Calculated properties

Within DFT-HSE06, the F-decorated Si dangling-bond defect (two Si-Si back bonds, one Si-O back bond) close to the Si(001)-SiO2 interface (z = 1.3 Å into Si, with z = 0 at interface 1) (remark: one site in one model; shallow levels aren't counted; a lower structure may be missing) is found to have an equilibrium charge state for any Fermi level position in the Si gap of 0.00 e.
Within RPBE//r2SCAN+rVV10, initially bare bixbyite In2O3(111), after replacing 6.8 O per nm² by S (1.78 nm² supercell) is found to have a change in the vacuum level from the unmodified surface, with potentials aligned deep in the slab of 1.05 eV.
Within LC-ωPBE-D3(BJ)/SMD//B3LYP-D4, the aqueous cleavage of the Hf-O bond of Hf(OH)3-OHf(OH)3 (a cluster model of HfO2) by H2PO4⁻ (3 further explicit waters, etchant at 1 mol/L, a path on which the metal first binds the new group) (remark: this method missed its lab check; the metal has fewer neighbors than in many solids, so may react far more easily than its film; the metal may hold too few waters; ωB97M-V's barriers on metals are below measured ones; forms with a further bridge, which can be much lower, were left out) is found to have an effective activation Gibbs energy at 25 °C (maximum rise above the lowest preceding minimum, reactants included) of 70.8 kJ/mol and a log10(k_Eyring/s⁻¹) per bond at 25 °C with 1 mol/L etchant of 0.4.
A Zn atom (bonded to 4 O; 2.95 Å from the defect) at interstitial H (charge -1; as a hydroxyl; nearest metals Zn at 2.4 Å, Zn at 2.5 Å, In at 2.6 Å, Zn at 3.0 Å and Ga at 3.4 Å) in InGaZnO4 in the amorphous state was studied in DFT-r2SCAN (remark: not checked against measurements; a learned potential made the glass; metals trap two of the electrons, and in HSE06 such forms are almost never as stable as charge +1; without the cell's charged background, about 0.2 eV higher per unit of positive charge; with the core hole its sign may differ), where its initial-state ΔBE(Zn 1s) vs. the Zn mean in the defect-free film equals -0.54 eV and its initial-state Zn 1s core-level shift (CLS) from the same atom's binding energy in the pristine structure equals -0.61 eV.
Within transition-state theory on PBE0-D3(BJ), the gas-phase reaction Co(EtCp)2 + NH3 → Co(EtCp)(NH2) + EtCpH (remark: not checked against measurements; a ground state's spin is unsure; the products need a change of spin; the barrier from the reactants' complex may be much higher) is found to have a decadic logarithm of the rate per molecule (s⁻¹) at T = 200 °C with 100 Pa of the co-reactant of -11.4, a decadic logarithm of the rate per molecule (s⁻¹) at T = 300 °C with 100 Pa of the co-reactant of -9.0 and a decadic logarithm of the rate per molecule (s⁻¹) at T = 400 °C with 100 Pa of the co-reactant of -7.4.
Be replacing Al (BeAl) in α-Al2O3 in R-3c (charge state +3, Be relaxed off-center) was studied in DFT-PBEsol, where its interatomic distance between Be and the 4th nearest of the oxygen atoms neighboring it or its starting position equals 1.71 angstrom, its Be–O bond-stretching force constant (4th closest O atom among the neighbours of Be and of its original site) equals 4.7 eV/Å², its interatomic distance between Be and the 5th nearest of the oxygen atoms neighboring it or its starting position equals 2.43 angstrom, its Be–O bond-stretching force constant (5th closest O atom among the neighbours of Be and of its original site) equals 1.5 eV/Å², its interatomic distance between Be and the 6th nearest of the oxygen atoms neighboring it or its starting position equals 2.56 angstrom and its Be–O bond-stretching force constant (6th closest O atom among the neighbours of Be and of its original site) equals 1.4 eV/Å².
Interstitial N (N_i) in wurtzite ZnO in P63mc (lowest-energy structure on the migration pathway) was studied in DFT-PBEsol (remark: a rival form or path lies close; not checked against measurements), where its charge-state +1 relaxation volume, Fermi level pinned to the valence band edge equals 14.3 Å3 and its relaxation volume ΔV_rel of the +1 charge state, Fermi energy at the conduction band edge equals 15.9 Å3.
Within DFT-HSE06, F_i in a-In-Ga-O (In:Ga = 2:1) (mean over 5 sites with 3 In around the defect's anion, Fermi level at the conduction band minimum, against ½F2) (remark: a learned potential made the glass; not checked against measurements) is found to have a defect formation energy, q = -1 of -2.97 eV.
C diffusion along the Σ7 (321)[-111] symmetric tilt grain boundary in fcc Rh was studied in DFT-PBEsol (remark: the same calculation in r2SCAN missed its lab check), where its E_seg relative to the most stable bulk Rh site (negative = bound) equals -0.41 eV.
Within transition-state theory on rev-vdW-DF2//r2SCAN+rVV10, the reaction O-H* + RuCpEt(CO)2 → O-RuEt(CO)2* + CpH (RuCpEt(CO)2 = dicarbonyl(cyclopentadienyl)(ethyl)ruthenium) at a full inhibitor layer of acetic acid (bound by AcOH + OH* → C2H3O2* + H2O; 0.7 per nm²) on model SiOCH: methylated a-SiO2, 2.8 Si-CH3 nm⁻², 1.4 OH nm⁻² (surface cell area 1.45 nm², p = 10 Pa) (remark: not checked against measurements; one patch of a glass that a learned potential made; the slab may have a lower form; with estimated vibrations) is found to have an Arrhenius activation energy of the reaction from the adsorbed state at 250 °C of 1.63 eV, a base-10 logarithm of the unimolecular rate constant from the adsorbed state in s⁻¹ at 250 °C of -3.3, a lg(k_rev/s⁻¹), T = 250 °C of 11.3, an Arrhenius activation energy for desorption of the gaseous product at 250 °C of 0.79 eV, a 250 °C desorption rate constant of the gaseous product, as log10(k/s⁻¹) of 9.9 and a log10 of the reaction probability at 250 °C of -18.7.
A C atom (in C2H5O2; bonded to 3 H and C) of reacted acetic acid (turned into C2H5O2 (with H from the slab, on Si)) on Si(111), with one H on each top Si atom (coverage 0.87 per nm²) was studied in HSE06 ΔSCF on r2SCAN+rVV10 geometries (remark: not checked against measurements; other products may be lower), where its C 1s BE shift (reference: C attached to C and 3 H in AcOH vapor) equals -1.56 eV.
Within LAK on r2SCAN geometries, an In atom (with a share of the trapped electrons; neighbours O at 2.18, 2.21, 2.24 and 2.30 Å; nearest metal Zn at 2.70 Å; 3.6 Å from the defect) at interstitial H (charge -1; as a hydroxyl; nearest metals Zn at 2.3 Å, Zn at 2.4 Å, Zn at 2.5 Å, Zn at 2.7 Å and Zn at 2.9 Å) in amorphous In-Zn oxide (In:Zn = 1:3) (remark: such values missed their lab check, which had only other elements; a learned potential made the glass; it may ionize in a larger cell; metals trap two of the electrons, and in HSE06 such forms are almost never as stable as charge +1; includes a lasting rearrangement of the glass) is found to have a C_Q (e²qQ/h) of ¹¹⁵In of -127 MHz and an electric field gradient asymmetry parameter of 0.84.